Formula & Symmetry & Functional & Remark & Result \\
\hline
Hf3PtAu2Zn3 & P-62m & DFT (r2SCAN) & - & bulk modulus 153 GPa \\
monoclinic MnPd3Ga & C2/c & DFT (r2SCAN) & - & elastic constant (C44) 62.0 GPa; elastic constant (C55) 35.4 GPa; elastic constant (C66) 66.4 GPa; elastic constant (C15) 23.8 GPa; elastic constant (C25) -26.1 GPa; elastic constant (C35) 8.9 GPa \\
monoclinic BaNiPaSe4 & P2_1/m & r²SCAN+rVV10 & - & plasma frequency 1.83 eV; rms Fermi velocity 3.59 ×10⁵ m/s; resistivity times mean free path 53.5 ×10⁻¹⁶ Ω m²; lowest plasma frequency 0.22 eV; highest plasma frequency 3.15 eV; resistivity times mean free path along best axis 18.2 ×10⁻¹⁶ Ω m² \\
DyPtSi & Pnma & DFT (r2SCAN) & metallic, and in good metals electrons carry most of the heat & electronic thermal conductivity by Wiedemann Franz at 300 K 21 W/(m K); bulk over shear modulus 2.07; longitudinal sound speed 4.50 km/s; transverse sound speed 2.44 km/s; mean sound speed 2.72 km/s; Debye temperature 306 K; minimum lattice thermal conductivity 0.75 W/(m K) \\